Rb4Au3H (Im-3m); r2SCAN+rVV10 with independent particles and r2SCAN+rVV10's gap, where absorption reaches 1 per μm; optical absorption edge taken at α = 1 μm⁻¹: 1.73 eV
K2SrP6 (P6/mmm); r2SCAN+rVV10 with independent particles and HSE06's gap, where absorption reaches 1 per μm (remark: by direct transitions alone, 1.16 eV above the indirect gap); optical absorption edge taken at α = 1 μm⁻¹: 2.44 eV
Ca2IrH5 (I4mm); r2SCAN with independent particles and r2SCAN's gap, where absorption reaches 1 per μm; optical absorption edge taken at α = 1 μm⁻¹: 1.05 eV
niobium oxide dibromide (C2); an independent-particle absorption spectrum (r2SCAN, shifted to HSE06's gap) (remark: by direct transitions alone, 0.33 eV above the indirect gap); optical absorption edge taken at α = 1 μm⁻¹: 2.06 eV
PaBO4 (I41/amd); an independent-particle absorption spectrum (r2SCAN, shifted to HSE06's gap) (remark: by direct transitions alone, 0.16 eV above the indirect gap); optical absorption edge taken at α = 1 μm⁻¹: 4.43 eV
KCuTiTe3 (C222_1); an independent-particle absorption spectrum (r2SCAN, shifted to HSE06's gap) (remark: by direct transitions alone, 0.24 eV above the indirect gap); optical absorption edge taken at α = 1 μm⁻¹: 1.60 eV
HfGeTe4 (Pmn21), gap: own, wavelength: 589, thickness: 500; r2SCAN with independent particles and r2SCAN's gap, where absorption reaches 1 per μm; optical absorption edge taken at α = 1 μm⁻¹: 1.01 eV
Sn2Sb2Te5 (P-3m1); r2SCAN+rVV10 with independent particles and r2SCAN+rVV10's gap, where absorption reaches 1 per μm (remark: by direct transitions alone, 0.14 eV above the indirect gap); optical absorption edge taken at α = 1 μm⁻¹: 0.45 eV